## rhombohedral In$_{4}$CdAs$_{4}$S (space group No. 160)
r²SCAN results
ΔH$_{f}$: -0.46 eV per atom

## trigonal Cr$_{2}$TiCN$_{2}$ (space group No. 156)
PET-OMat-S (machine-learned potential) results
ΔH$_{f}$: -0.63 eV per atom

## rhombohedral Hg$_{2}$Pb$_{3}$Se$_{2}$Te$_{3}$ (space group No. 160)
r²SCAN results
ΔH$_{f}$: -0.37 eV per atom

## tetragonal Sr$_{2}$SiAl$_{7}$ (space group No. 115)
SevenNet-0 (machine-learned potential) results
ΔH$_{f}$: -0.23 eV per atom